GaAs in F-43m, S_As substitutional defect at a 90° Shockley partial with As core, Burgers vector 1/6⟨112⟩, line along ⟨110⟩, glide plane (111), core structure: glide set, with the double-period reconstruction, one defect per 16.0 Å of line by DFT (r2SCAN) (remark: not checked against measurements; includes the potential of a charged line, which depends on the cell) -> transition level above the bulk valence band (-1/-3, at the core) 0.62 eV